DFT results

conversion of the ring substituent CH(CH2)2 to CH(CH)(CH2) in adsorbed cyclo[C(CH(CH2)2)CCHC(CH3)(O)CCH], with release of H* onto Ru(10-15) was studied in rev-vdW-DF2 (remark: this method missed its lab check), where its energy barrier for the surface reaction from the adsorbed initial state equals 0.47 eV.